formula	space group	theory	minimum first-shell distance around Ir [Å]	largest Ir–ligand distance in the first coordination shell [Å]
α-sodium iridate	-	DFT (PBE)	2.057	2.072
TiIr2NiSi4 (titanium iridium nickel silicide)	Pm, monoclinic	DFT (PBE)	2.319	2.722